{"formula": "free-standing (110) slab of polar orthorhombic (Pca21) ZrO2 with 7 cation layers", "case": "polar axis along c, clean surfaces", "xc": "LDA on r2SCAN+rVV10 geometries", "remark": "not checked against measurements", "surface energy (mean of both faces) [J m-2]": 1.8, "energy measured from that of the bulk P21/c monoclinic structure [meV per cation]": 650.8, "ΔE_bulk of the parent phase relative to the m-phase (P21/c) [meV per cation]": 40.1, "absolute electrostatic potential energy difference between the vacuum regions on either side of the slab [eV]": 0.14}
{"formula": "free-standing (001) slab of polar orthorhombic (Pca21) HfO2 with 3 cation layers", "case": "P ∥ c, 1×2 cell, 1 O²⁻ moved (P− face → P+ face) per 52 Å²", "xc": "r2SCAN on r2SCAN+rVV10 geometries", "remark": "not checked against measurements; it may have no barrier to the lower form; only metastable", "surface energy (mean of both faces) [J m-2]": 2.1, "energy measured from that of the bulk P21/c monoclinic structure [meV per cation]": 1211.7, "per-pair energy of adding charges to the surfaces of the bare film (negative means energetically favourable) [eV]": -2.145, "vacuum level difference between the polar faces (positive minus negative) [eV]": 0.77}
{"formula": "(110) Mo5Si3 surface", "sg": "I4/mcm", "case": "outer planes as cut: Si/Mo2/Si2/Mo2 at depths of 0.0/0.1/1.1/2.1 Å, axes: 9.7 × 9.7 × 4.9 Å", "xc": "rev-vdW-DF2", "remark": "not checked against measurements", "surface energy (at mid-range chemical potentials) [J m-2]": 2.8, "surface energy (Si-poor limit) [J m-2]": 2.9, "surface energy (Si-rich limit) [J m-2]": 2.8}
{"formula": "antipolar Pbca Hf0.5Zr0.5O2 (100) slab in vacuum (8 cation layers)", "case": "indices based on a 10.0 × 5.2 × 5.1 Å unit cell, layered Hf/Zr ordering, bare surfaces", "xc": "PBEsol on r2SCAN+rVV10 geometries", "remark": "not checked against measurements", "surface energy (mean of both faces) [J m-2]": 1.8, "energy measured from that of the bulk P21/c monoclinic structure [meV per cation]": 419.3, "ΔE_bulk of the parent phase relative to the m-phase (P21/c) [meV per cation]": 40.9, "absolute electrostatic potential energy difference between the vacuum regions on either side of the slab [eV]": 0.00}